Computed values

Crystal, Space group, Case, Functional, Remark, Result
ScLiSe2, P-3m1, -, MACE-MPA-0+D3(BJ) (machine-learned potential), -, shear modulus (Hill average) 38.52 GPa; Young's modulus (Hill average) 92.82 GPa; elastic constant C11 111.1 GPa; elastic constant C12 32.92 GPa; elastic constant C13 18.09 GPa; elastic constant C33 112.1 GPa
SeOCl2, P2_1/m, -, DD-r²SCANH, -, calculated band gap 5.42 eV
AuVO3, R-3, -, OFR2, -, volume 11.9 Å³/atom
PdAu5, Cmmm, on the lattice of NiAu5, HSE06, -, calculated band gap 0.00 eV
MnPd2Pb, Fm-3m, +2.4% biaxial strain in the (001) plane, HSE06, without LO-TO splitting, top optical phonon 162 cm-1
MnHfSb2, P-3m1, -, mTASK, -, calculated band gap 0.00 eV
LaYInAl, F-43m, on the lattice of LaYInZn, MACE-MPA-0 (machine-learned potential), without LO-TO splitting, top optical phonon 189 cm-1
AlNbO4, Cmmm, -, PBEsol, -, calculated band gap 1.45 eV